Calculated properties

The band of the bend of OH bonded to Si (mixed with the rock of CH3 bonded to C; rock of CH2 bonded to C and N; the higher in wavenumber of 2 such; 2 modes per cell) at the reacting site after the step O-H* + SiMe3(NEt2) → O-SiMe2(NEt2)* + CH4 on amorphous SiO₂ with 4.1 OH/nm² (supercell cross-section 1.5 nm²) was studied in r²SCAN+rVV10 (remark: not checked against measurements; one small patch, and a learned potential made the glass; the product may have lower forms), where its out-of-plane IR intensity per cell equals 41 km/mol.
Within DFT (PBEsol), the band of the symmetric C-H stretch of CH2 bonded to C and Ru (2 modes per cell) at the reacting site after the step Ru(dmbd)(CO)3 → Ru(dmbd)(CO)2* + CO (dmbd = 2,3-dimethylbutadiene) on β-Si₃N₄(0001) covered with NH₂ (6.0 nm⁻²) and NH (6.0 nm⁻²) (supercell cross-section 1.5 nm²) (remark: not checked against measurements; the product may have lower forms) is found to have an out-of-plane IR intensity per cell of 18 km/mol.
Within r²SCAN+rVV10, the band of the bend of CH bonded to two C and Ru (the 5th highest in wavenumber of 6 such; 2 modes per cell) at the reacting site after the step Si-H* + RuCp2 → Si-Ru(C5H5)* + CpH on Si(100)-(2×1)-H phase with all dimers doubly occupied as H–Si–Si–H (supercell cross-section 1.2 nm²) (remark: not checked against measurements; the product may have lower forms) is found to have an out-of-plane IR intensity per cell of 0.1 km/mol.
The band of the O-H stretch of hydrogen-bonded OH bonded to two Zn (the lower in wavenumber of 2 such; one mode per cell) at the reacting site after the step O-MoO2Cl* + H2O → O-MoO2(OH)* + HCl (earlier: MoO2Cl2 binds at O-H and loses Cl as HCl) on amorphous InGaZnO₄ with 6.9 OH/nm² (supercell cross-section 1.2 nm²) was studied in rev-vdW-DF2 (remark: not checked against measurements; one small patch, and a learned potential made the glass; the product may have lower forms), where its out-of-plane IR intensity per cell equals 3.3 km/mol.